Fe8Zn (I4/mmm), (110) surface, 11.9 Å film by optPBE-vdW (remark: doubtful: it includes the strain energy of another functional's geometry) => surface energy 2.57 J/m²
La₂Pd₄GaAl₃ intermetallic (C222, no. 21), Hf(La), 1 of 6 replaced by MS1 (remark: doubtful: the cells may differ in a second way, such as a distortion that only some of them made, so their differences needn't come from the stated change) => density of states within about 0.4 eV of the Fermi level 0.653 states/eV per atom